Crystal & Space group & Case & Theory & Remark & Result \\
\hline
parallel-plate capacitor of wurtzite-type Al$_{0.67}$Sc$_{0.33}$N(0001) with both Pt(111) plates grounded & - & 8 cation planes thick, ordered alloy with zigzag chains of the rarer cation, fcc Pt strained to fit the film, abrupt single-domain model, with Sc in place of all the outermost cations at its top interface, polarized toward the top interface, at the interface that the polarization points away from & r²SCAN+rVV10 & not checked against measurements & height of the first electrode layer above the film's outermost cations 2.58 angstrom; buckling of the interfacial electrode plane 0.38 angstrom; net Bader charge on the half of the electrode adjacent to the interface 0.73 e/nm²; average Bader charge of the film's outermost N atoms -1.81 e; maximum N–cation rumpling at the film's termination (positive for N outward) 0.52 angstrom \\
P42/nmc ZrO$_{2}$ with 1.56% of the anion sites occupied by N and 1.56% by F & - & Zr$_{32}$O$_{62}$NF supercell, zero stress & r²SCAN+rVV10 & this method missed its lab check & energy difference from the polar Pca2_1 phase, E − E(Pca2_1) 31.2 meV per formula unit \\
a-In-Zn-O (cation ratio In:Zn = 1:5) & - & O atom (bonded to 3 In; 3.70 Å from the defect) at two interstitial H from a split H2 (charge 0; as one H on metal and a hydroxyl; the metals nearest to either H are Zn at 1.6 Å, Zn at 2.4 Å, Zn at 2.5 Å, In at 2.6 Å and In at 2.7 Å) & HSE06 on r²SCAN geometries & such values missed their lab check; a learned potential made the glass; includes a lasting rearrangement of the glass & oxygen-17 quadrupolar coupling C_Q 3.70 MHz \\
zinc-blende GaAs & F$\bar{4}$3m, cubic & Ga vacancy adjacent to Zn incorporated on the Ga sublattice, net magnetization 2 μB (q = 0), 1 μB (q = -1) & DD-r²SCAN + one-dimensional multiphonon theory with HSE06 coupling & the same atoms are lower as another defect; it has rearranged away from the named sites; one vibration describes it poorly; from an extrapolated curve; near or past the s-wave limit, so it only shows fast capture; such values missed their lab check badly, and real capture can be far faster & direct nonradiative multiphonon hole capture cross section at T = 300 K, initial charge state -1 6.6e-13 cm² \\